TiSi (Pnma) / DFT-r2SCAN / E_f: -0.81 eV per atom; vs observed: TiSi (orthorhombic, Pnma): formation enthalpy = -39.2 kcal/mol
bare Pt(111) surface, ordered monolayer of the carboxylic acid C19H38O2 (R-COOH → RCOO* + ½ H2, R = octadecyl), 4.28 molecules/nm², 2 per cell / BEEF-vdW on rev-vdW-DF2 geometries (remark: not checked against measurements) / monolayer formation energy per molecule from the uncoated substrate and the vapor (negative values favorable): -1.06 eV / Φ_bare: 5.92 eV
amorphous 3:2:1 indium-gallium-zinc oxide, In atom (bonded to 6 O; 3.39 Å from the defect) at interstitial H (charge -1; as H on metal; nearest metals Ga at 1.6 Å, Zn at 1.8 Å, Ga at 2.9 Å, Ga at 3.2 Å and In at 3.4 Å) / DFT-r2SCAN (remark: such values missed their lab check, which had only other elements; a learned potential made the glass; usually not the lowest form at this charge) / C_Q (e²qQ/h) of ¹¹⁵In: 143 MHz / asymmetry parameter of the nuclear quadrupole interaction: 0.73
rutile TiO₂ (P4₂/mnm), V_O-Ga_Ti complex, charge +2, spin 1/2, about C1 symmetry, nucleus: Ti with 6 O at 1.80 to 2.18 Å, 2.18 Å from the atom with the most spin / PBEsol on HSE06 geometries / ⁴⁷Ti isotropic hyperfine coupling constant: 1.82 MHz / dipolar hyperfine constant T for ⁴⁷Ti (A∥ = a_iso + 2T): 0.12 MHz / e²qQ/h of ⁴⁷Ti: -17.4 MHz / Voronoi spin population of the atom: -0.012 electrons
alpha-MoTe₂, Ge_Mo / r2SCAN+rVV10 (remark: this charge state isn't settled) / shortest Ge–Te bond length, q = +1: 2.68 Å / germanium displacement from the lattice site in the +1 charge state: 1.10 Å
atomic Br adsorbed on Si-terminated Mo3Si(110) precovered with 7.4 Br per nm², 1.35 nm² cell / rev-vdW-DF2 / Bader charge on the adsorbate (net): -0.58 e / adsorption-induced work function change: 0.01 eV / highest unscaled harmonic adsorbate frequency ω_max: 163 1/cm
α-cristobalite SiO2(101) with 4.9 NH2 per nm², band of the torsion of CH3 bonded to N (mixed with the Hf-N stretch of N bonded to two C and Hf; one mode per cell) at the reacting site after the step N-H* + Hf(NEtMe)4 → N-Hf(NEtMe)3* + HNEtMe, 1.6 nm² cell / r2SCAN+rVV10 (remark: one of several forms of this termination; the product may have lower forms) / relative contribution of the named vibration to the band: 38 %
bare Ir(111), band of the rock of CH3 bonded to C (mixed with the wag of CH2 bonded to C and Zn; the 2nd highest in wavenumber of 3 such; one mode per cell) at the reacting site before the step ZnEt* → Zn* + Et* (earlier: ZnEt2 dissociates at its bond to Et), 1.0 nm² cell / r2SCAN+rVV10 (remark: such values missed their lab check in r2SCAN+rVV10; noisy force constants) / vibrational frequency in the harmonic approximation: 1135 1/cm / harmonic frequency ω of the deuterated analog (D for H): 938 1/cm
fluorinated monoclinic HfO2(001), with 7.6 bridging F per nm², surface Hf atom (bonded to 4 O and 2 F, and to F of the adsorbate; 1.1 Å below the adsorbate-free surface's top heavy atom) beside intact adsorbed CHF3, coverage 0.95 per nm² / PBEsol ΔSCF on r2SCAN+rVV10 geometries (remark: its lab check passed, but had no case like this; one of several forms of this termination; the surface is metastable, as it has a lower form; its calibration, in a metal, may not carry over; less sure for a transition metal in a compound) / EB(Hf 4f7/2) (adsorbate-free surface E_vac = 0, calibrated to one experimental line): 22.38 eV
clean Ta(110) surface, Si atom (in ClSi; bonded to Cl, and to 4 Ta of the surface) of reacted Si2Cl6 (split into ClSi (on Ta), 5 × Cl (on Ta) and Si (on Ta)), at a coverage of 0.81/nm² / RPBE ΔSCF on r2SCAN+rVV10 geometries (remark: its lab check passed, but had no case like this; other products may be lower) / binding energy of the Si 2p3/2 photoemission line (zero at the Fermi level, calibrated using one measured line): 98.99 eV
the aqueous cleavage of the Si-Ge bond of Si(OH)-Ge at a corner of a ten-atom cage cut from silicon and capped with H, as on a (111) face, with Si elsewhere (a cluster model of SiGe) by HF, 3 further explicit waters, etchant at 1 mol/L, associative path / PBE0-D3(BJ)/SMD//B3LYP-D4 (remark: this method missed its lab check; no saddle was found, so a constrained structure stands in for it) / ΔG(isolated reactants → transition state 2) for cleavage of the Si–Ge bond at 25 °C: 70.4 kJ/mol
reaction Co(Me-amd)2* → Co(CH3NC(CH2)NCH3)(Me-amd)* + H* on Si-terminated CoSi2(111) precovered with 6.1 I per nm², 1.49 nm² cell, Me-amd: N,N'-dimethylacetamidinate / optB88-vdW//rev-vdW-DF2 (remark: the same calculation in rev-vdW-DF2 missed its lab check on clean surfaces' barriers; an adsorbed state may be short-lived; the surface itself rearranges; the search may have missed a lower arrangement of the layer) / activation barrier relative to the adsorbed reactant: 2.10 eV
excess boron atom in a-TiN, no ZPVE, mean of per-cell values / RPBE on rescaled r2SCAN geometries (remark: not checked against measurements; an unconverged hop may be higher; for H in metallic glasses such barriers are mostly above the measured ones; a learned potential made the glass) / activation energy for B permeation per atom, with respect to α-rhombohedral B: 2.22 eV
zinc-blende SiGe, Re_Si, an ordered alloy, charge 0, spin 1/2, about D2d symmetry, nucleus: Si with 4 Ge at 2.40 Å, 7.85 Å from the atom with the most spin, mean of 4 alike / DD-PBE0 on HSE06 geometries / Voronoi spin population of the atom: -0.002 electrons
rock-salt TaC, V_Ta-Ni_Ta complex, at the lowest point of the migration energy curve / RPBE (remark: a rival form or path lies close; not checked against measurements) / relaxation volume: -3.0 Å³
SnSSe(S-Sn-Se)/GaSe in AbbA CaB stacking, SnSSe on top and its atoms listed from the bottom, sites labeled bottom to top, uppercase for anions and lowercase for cations, strained to the same lattice parameter / HSE06 on r2SCAN+rVV10 geometries (remark: not checked against measurements) / computed band-gap energy: 1.04 eV
diamond-cubic Ge (Fd3̄m), V_Ge-As_Ge complex, at the measured lattice, charge -2, spin 1/2, about Cs symmetry, nucleus: As with 3 Ge at 2.47 to 2.48 Å, part of the defect, 3.52 Å from the atom with the most spin / DFT-HSE06 (remark: probably depends on the cell's size; sensitive to the k-mesh) / arsenic-75 quadrupolar coupling constant CQ: -87.1 MHz / nuclear quadrupole coupling asymmetry η: 0.17 / Voronoi spin population of the atom: 0.006 electrons / d contribution to the site's PAW-sphere spin magnetisation: 0.001 electrons
ligand exchange reaction [Hf(OH)₂(H₂O)₆]²⁺ + C₂H₆O₂ → [Hf(C₂H₅O₂)(OH)(H₂O)₆]²⁺ + H₂O in water, ligand, in any protonation state: ethylene glycol / LC-ωPBE-D3(BJ)/SMD//B3LYP-D4 with no outer waters (remark: not checked against measurements, and ωB97M-V/SMD's mean absolute error on binding constants is 9.3 log units) / common logarithm of the reaction equilibrium constant at 25 °C: 0.2
cubic BN, S_N-C_N complex, ground-state structure at each charge state q / DD-r2SCAN (remark: not checked against measurements) / (+1/0) charge transition level above the VBM: 0.94 eV / pressure coefficient of the (+1/0) transition level relative to the valence band maximum: -1 meV/GPa / ∂(E_CBM − ε(+1/0))/∂P: 4 meV/GPa
B diffusion along the coincidence interface of Cu(111) with Ru(0001), matched at 13:12 surface cells, rotated by 16.1°, Ru strained by -2.7% and -2.7% / DFT-PBEsol (remark: the same calculation in r2SCAN missed its lab check; an idealized interface) / sum of migration energy along [1̄01] and any defect formation energy: 0.80 eV / sum of migration energy along [12̄1] and any defect formation energy: 0.80 eV / minimum activation energy over directions, referenced to bulk diffusion: -0.18 eV / effective boundary activation energy with segregation, Qgb + E_seg, minus the bulk activation energy (lowest-Q direction): -1.80 eV
Hf₀.₅Zr₀.₅O₂:N in the monoclinic P21/c phase, N on 3.12% of the anion sublattice, compensating V_O on 1.56% of sites, film constrained in plane to the (001) net of the polar phase, biaxially strained by -2%, own lowest-energy orientation, alloy modeled by one Hf₁₆Zr₁₆O₆₁N₂ SQS / HSE06 on r2SCAN+rVV10 geometries (remark: not checked against measurements) / ΔE relative to the polar Pca2_1 film: -58.5 meV per formula unit
amorphous 2:1:1 indium-gallium-zinc oxide, O atom (bonded to 2 In and 1 Ga; 2.59 Å from the defect) at two interstitial H from a split H2 (charge 0; as one H on metal and a hydroxyl; the metals nearest to either H are In at 1.7 Å, Zn at 2.5 Å, Ga at 2.6 Å, In at 2.6 Å and Ga at 3.0 Å) / HSE06 on r2SCAN geometries (remark: such values missed their lab check; a learned potential made the glass; the structure isn't a minimum in HSE06) / ¹⁷O NMR quadrupolar coupling parameter C_Q: 4.53 MHz
Pd/o-ZrO₂/Pd stack in short circuit ((001)-oriented Pca2_1 film, (111)-oriented metal), 8-cation-layer monodomain film, abrupt interfaces, face-centered cubic palladium strained to match, cubic fluorite as the polarization reference / RPBE on r2SCAN+rVV10 geometries (remark: not checked against measurements; the electrode is strained by up to 5.9%) / out-of-plane E-field in the film (negative if depolarizing): 3.7 MV/cm
reactant-complex minimum on the gas-phase potential energy surface for the oxidative addition RhCl(CO)₂ + HF → RhHClF(CO)₂, spin singlet / ωB97M-V//ωB97X-D3(BJ) (remark: not checked against measurements) / 298 K enthalpy referenced to the isolated reactants: -77.3 kJ/mol